Calculated properties

ZB GaAs, P_Ga defect, neutral charge state by DFT (PBEsol) (remark: from a small supercell, whose images affect the defect strongly) → P–As distance to the 4 nearest As neighbors 2.48 Å
zincblende BAs, P_B defect, neutral charge state by r2SCAN meta-GGA (remark: rough, as its electronic state depends on the k-points) → shortest P–As interatomic distance 2.32 Å, radial force constant of the shortest P–As pair 10.0 eV/Å², P–As distance (2nd to 4th nearest As atoms) 2.37 Å, k_stretch(P–As) for the 2nd–4th closest As atoms to P 4.9 eV/Å²